First-principles data

With r²SCAN+U, we obtain for lanthanum yttrium cobalt oxide (LaYCo2O6) (Pmc2_1) an energy separation between the two highest valence bands of 0.00 eV.
Calculations on Sr4N2IBr (R-3m) with r²SCAN+rVV10 yield an energy separation between the two highest valence bands of 0.00 eV.
With r2SCAN, we obtain for AgCuSO4 (I-4) an energy separation between the two highest valence bands of 0.93 eV.
Calculations on ErWO4Cl (C2/m) with r2SCAN yield an energy separation between the two highest valence bands of 0.25 eV.
Calculations on Cu2MgSiS4 (Pmn21) with r2SCAN yield an energy separation between the two highest valence bands of 0.10 eV.
With r2SCAN, we obtain for Ba2Te3O10 (C2/m) an energy separation between the two highest valence bands of 1.18 eV.
Calculations on potassium yttrium telluride (KYTe2) (R-3m) with r²SCAN+rVV10 yield an energy separation between the two highest valence bands of 0.00 eV.
With r2SCAN, we obtain for thallium barium actinium oxide (TlBa2AcO5) (Cmc2_1) an energy separation between the two highest valence bands of 0.00 eV.
With r2SCAN, we obtain for lithium iridium hydride (Li3Ir2H9) (P6_3/mmc) an energy separation between the two highest valence bands of 0.00 eV.
With r²SCAN+rVV10, we obtain for magnesium mercury sulfide (MgHg2S3) (Cmc2_1) an energy separation between the two highest valence bands of 0.00 eV.
Calculations on (NH4)2SrFe(CN)6·2H2O (C2/c) with r²SCAN+rVV10 yield an energy separation between the two highest valence bands of 0.00 eV.
With r²SCAN+rVV10, we obtain for Ba2Sr2Sb2S (I4/mmm) an energy separation between the two highest valence bands of 0.05 eV.
With r²SCAN+U, we obtain for bismuth copper cobalt oxide (BiCu3Co4O12) (Im-3) an energy separation between the two highest valence bands of 0.26 eV.
With r2SCAN, we obtain for Cs2GaH3P4O14 (P2_1/c) an energy separation between the two highest valence bands of 0.00 eV.
With r2SCAN, we obtain for barium tantalum fluoride (BaTaF7) (P2_1/c) an energy separation between the two highest valence bands of 0.00 eV.
With r²SCAN+rVV10, we obtain for C2H10Ga2Ge4N2O12 (P-1) an energy separation between the two highest valence bands of 0.00 eV.
Calculations on Cs2ThBr2Cl4 (C2/m) with r²SCAN+rVV10 yield an energy separation between the two highest valence bands of 0.00 eV.
Calculations on yttrium palladium oxide (Y4PdO7) (P-1) with r2SCAN yield an energy separation between the two highest valence bands of 0.06 eV.
Calculations on K3Sr(CO3)(PO4) (P2_1/m) with r2SCAN yield an energy separation between the two highest valence bands of 0.00 eV.
With r²SCAN+rVV10, we obtain for RuTe8Cl2 (C2/c) an energy separation between the two highest valence bands of 0.33 eV.
Calculations on lithium thallium aluminum telluride (Li2TlAlTe4) (I-4) with r²SCAN+rVV10 yield an energy separation between the two highest valence bands of 0.00 eV.
With r²SCAN+rVV10, we obtain for C20H14Cl2N2 (P-1) an energy separation between the two highest valence bands of 0.00 eV.
With r²SCAN+rVV10, we obtain for orthorhombic TlI an energy separation between the two highest valence bands of 0.00 eV.
Calculations on Rb3ScTa2O8 (P-3m1) with r2SCAN yield an energy separation between the two highest valence bands of 0.00 eV.